Computed values

Crystal & Space group & Theory & Remark & Maximum site-projected spin moment [μB] \\
\hline
ZnCoSr$_2$O$_2$S$_2$ & P3m1, No. 156 & optB88-vdW & - & 2.423 \\
FeTl$_2$Se$_2$ & Ibam, No. 72 & HISS & not the ground state & 3.618 \\
FeCuBr$_2$I$_2$ & P1, No. 1 & r2SCAN & - & 3.727 \\
GaCoRuZr & P$\bar{4}$2m, No. 111 & WC & doubtful & 0.263 \\